DFT (r2SCAN) run on SnZn4Au2 in P42/mnm, Mössbauer hyperfine parameters of 119Sn finished: δIS (Sn, rel. to CaSnO3 or SnO2) = 2.97 mm/s, quadrupole splitting (QS) at the Sn site = -0.91 mm/s, principal component of the electric field gradient at the tin site = 10.4 ×10²¹ V/m², asymmetry parameter η of the Sn EFG tensor = 0.57
r2SCAN+rVV10 run on C7H9NO2S in P1 finished: mh* (19° from c) = 3.5 m₀, hole effective mass mh* at 22° from the (100) normal = 7.0 m₀, effective mass of holes at 8° to the ac-plane normal = 31 m₀
r2SCAN+rVV10 run on BiY3Tl4Se8 in R-3m finished: mean atomic volume = 29 Å3/atom
DFT (r2SCAN) run on CaPt2ZnGa in I-4m2 finished: magnitude of CQ(Zn) = 1.18 MHz, highest ν_NQR(Zn) = 0.354 MHz, principal component of the electric field gradient at the gallium site = -0.60 ×10²¹ V/m², asymmetry parameter η of the Ga EFG tensor = 0.00, magnitude of CQ(Ga) = 2.50 MHz, highest ν_NQR(Ga) = 1.25 MHz